Computed values

| Crystal | Symmetry | Case | Theory | Result |
|---|---|---|---|---|
| CuTaS3 | Pnma | W substituting for Ta, 1 in 8 | r²SCAN | lattice constant a 9.585 angstrom; cell length b 3.484 angstrom; c-axis length 11.85 angstrom; average nearest-neighbor distance at the 8-coordinate dopant site 2.528 angstrom; change in cell volume per atom -0.829 % |
| MoGeSi | No. 63 | W substituting for Mo, W doping level: 25% | GGA-PBEsol | DOS within ~0.4 eV of E_F 0.192 states/eV per atom |
| MgCdIn4O8 | F-43m | neutral O vacancy (next to 1 Cd and 3 In), 28-atom cell, from the pure elements | GGA-PBEsol | formation energy E_f 3.65 eV |
| ordered Sn0.5Ge0.5C | No. 11 | - | PET-OMat-S (machine-learned potential) | mixing enthalpy with respect to R-3m GeC and R-3m SnC 38.73 meV per atom |